First-principles data

r²SCAN gives NbPt9Ga2 (P4/mmm) a PDOS(EF) of niobium 4d orbitals per eV per atom of Nb of 0.18, a PDOS(EF) of platinum 5d orbitals per eV per atom of Pt of 0.48, a PDOS(EF) of gallium 4s orbitals per eV per atom of Ga of 0.040 and a PDOS(EF) of gallium 4p orbitals per eV per atom of Ga of 0.092. r²SCAN gives NbMn4Pt15 (P4/mmm) a PDOS(EF) of niobium 4d orbitals per eV per atom of Nb of 0.44, a PDOS(EF) of manganese 3d orbitals per eV per atom of Mn of 0.16 and a PDOS(EF) of platinum 5d orbitals per eV per atom of Pt of 0.71. r2SCAN+rVV10 gives C15 RbBi2 a PDOS(EF) of bismuth 6s orbitals per eV per atom of Bi of 0.030 and a PDOS(EF) of bismuth 6p orbitals per eV per atom of Bi of 0.53. r²SCAN gives ordered MnAs0.5P0.5 (P-6m2) a PDOS(EF) of manganese 3d orbitals per eV per atom of Mn of 0.51, a PDOS(EF) of arsenic 4s orbitals per eV per atom of As of 0.028, a PDOS(EF) of arsenic 4p orbitals per eV per atom of As of 0.36 and a PDOS(EF) of phosphorus 3p orbitals per eV per atom of P of 0.16. r2SCAN+U gives MnPdIrO6 (P-31c) a PDOS(EF) of manganese 3d orbitals per eV per atom of Mn of 0.25, a PDOS(EF) of palladium 4d orbitals per eV per atom of Pd of 0.12, a PDOS(EF) of iridium 5d orbitals per eV per atom of Ir of 0.30 and a PDOS(EF) of oxygen 2p orbitals per eV per atom of O of 0.11. r²SCAN predicts that CoNi2Al3 (P4/mmm) has a PDOS(EF) of cobalt 3d orbitals per eV per atom of Co of 0.40, a PDOS(EF) of nickel 3d orbitals per eV per atom of Ni of 0.40 and a PDOS(EF) of aluminum 3p orbitals per eV per atom of Al of 0.20. r²SCAN predicts that Ti2AuZn2 (P4/mbm) has a PDOS(EF) of titanium 3d orbitals per eV per atom of Ti of 1.27, a PDOS(EF) of gold 5d orbitals per eV per atom of Au of 0.11 and a PDOS(EF) of zinc 3d orbitals per eV per atom of Zn of 0.020. r2SCAN+rVV10 gives La4Bi4O3S8F (I-42m) a PDOS(EF) of lanthanum 5d orbitals per eV per atom of La of 0.016, a PDOS(EF) of lanthanum 4f orbitals per eV per atom of La of 0.006, a PDOS(EF) of bismuth 6s orbitals per eV per atom of Bi of 0.007, a PDOS(EF) of bismuth 6p orbitals per eV per atom of Bi of 0.68, a PDOS(EF) of oxygen 2p orbitals per eV per atom of O of 0.006 and a PDOS(EF) of sulfur 3p orbitals per eV per atom of S of 0.047. r²SCAN predicts that MgTiZn3 (P-1) has a PDOS(EF) of titanium 3d orbitals per eV per atom of Ti of 1.26 and a PDOS(EF) of zinc 3d orbitals per eV per atom of Zn of 0.010. r²SCAN predicts that BaRh2P2 (I4/mmm) has a PDOS(EF) of barium 5d orbitals per eV per atom of Ba of 0.67, a PDOS(EF) of rhodium 4d orbitals per eV per atom of Rh of 0.70 and a PDOS(EF) of phosphorus 3p orbitals per eV per atom of P of 0.41. r²SCAN predicts that PtAlSn (F-43m) has a PDOS(EF) of platinum 5d orbitals per eV per atom of Pt of 0.14, a PDOS(EF) of aluminum 3p orbitals per eV per atom of Al of 0.27, a PDOS(EF) of tin 5s orbitals per eV per atom of Sn of 0.051 and a PDOS(EF) of tin 5p orbitals per eV per atom of Sn of 0.40. r²SCAN gives Ta4NiGa (P4/mcc) a PDOS(EF) of tantalum 5d orbitals per eV per atom of Ta of 0.59, a PDOS(EF) of nickel 3d orbitals per eV per atom of Ni of 0.31, a PDOS(EF) of gallium 4s orbitals per eV per atom of Ga of 0.009 and a PDOS(EF) of gallium 4p orbitals per eV per atom of Ga of 0.057. r²SCAN gives MgHfFe4 (F-43m) a PDOS(EF) of hafnium 5d orbitals per eV per atom of Hf of 0.99 and a PDOS(EF) of iron 3d orbitals per eV per atom of Fe of 1.26. r2SCAN+rVV10 predicts that RbGdCuS3 (Cmcm) has a PDOS(EF) of gadolinium 5d orbitals per eV per atom of Gd of 0.071, a PDOS(EF) of gadolinium 4f orbitals per eV per atom of Gd of 0.019, a PDOS(EF) of copper 3d orbitals per eV per atom of Cu of 0.92 and a PDOS(EF) of sulfur 3p orbitals per eV per atom of S of 0.61. r2SCAN+rVV10 gives Cs4IrH6 (R-3c) a PDOS(EF) of iridium 5d orbitals per eV per atom of Ir of 0.038 and a PDOS(EF) of hydrogen 1s orbitals per eV per atom of H of 0.025. r2SCAN+rVV10 gives La5Sb2 (C2/c) a PDOS(EF) of lanthanum 5d orbitals per eV per atom of La of 0.81, a PDOS(EF) of lanthanum 4f orbitals per eV per atom of La of 0.070, a PDOS(EF) of antimony 5s orbitals per eV per atom of Sb of 0.011 and a PDOS(EF) of antimony 5p orbitals per eV per atom of Sb of 0.089. r²SCAN predicts that Y3Cu2Ag3 (P-62m) has a PDOS(EF) of yttrium 4d orbitals per eV per atom of Y of 1.02, a PDOS(EF) of copper 3d orbitals per eV per atom of Cu of 0.058 and a PDOS(EF) of silver 4d orbitals per eV per atom of Ag of 0.040. r²SCAN gives CuTi3S6 (R-3) a PDOS(EF) of copper 3d orbitals per eV per atom of Cu of 0.15, a PDOS(EF) of titanium 3d orbitals per eV per atom of Ti of 0.96 and a PDOS(EF) of sulfur 3p orbitals per eV per atom of S of 0.11. r²SCAN gives LiLaPdGe2 (I-4m2) a PDOS(EF) of lanthanum 5d orbitals per eV per atom of La of 0.62, a PDOS(EF) of lanthanum 4f orbitals per eV per atom of La of 0.086, a PDOS(EF) of palladium 4d orbitals per eV per atom of Pd of 0.25, a PDOS(EF) of germanium 4s orbitals per eV per atom of Ge of 0.036 and a PDOS(EF) of germanium 4p orbitals per eV per atom of Ge of 0.43. r²SCAN gives NbNi (R-3m) a PDOS(EF) of niobium 4d orbitals per eV per atom of Nb of 0.93 and a PDOS(EF) of nickel 3d orbitals per eV per atom of Ni of 0.67. r²SCAN predicts that SrCu2SeS (Cmcm) has a PDOS(EF) of strontium 4d orbitals per eV per atom of Sr of 0.001, a PDOS(EF) of copper 3d orbitals per eV per atom of Cu of 0.011, a PDOS(EF) of selenium 4p orbitals per eV per atom of Se of 0.023 and a PDOS(EF) of sulfur 3p orbitals per eV per atom of S of 0.004. r²SCAN predicts that RhIrCu (P6_3mc) has a PDOS(EF) of rhodium 4d orbitals per eV per atom of Rh of 1.10, a PDOS(EF) of iridium 5d orbitals per eV per atom of Ir of 0.91 and a PDOS(EF) of copper 3d orbitals per eV per atom of Cu of 0.24. r²SCAN gives Mn3Pd20P6 (Fm-3m) a PDOS(EF) of manganese 3d orbitals per eV per atom of Mn of 0.13, a PDOS(EF) of palladium 4d orbitals per eV per atom of Pd of 0.19 and a PDOS(EF) of phosphorus 3p orbitals per eV per atom of P of 0.28. r²SCAN predicts that SrNiP2 (Cmcm) has a PDOS(EF) of strontium 4d orbitals per eV per atom of Sr of 0.12, a PDOS(EF) of nickel 3d orbitals per eV per atom of Ni of 0.49 and a PDOS(EF) of phosphorus 3p orbitals per eV per atom of P of 0.28.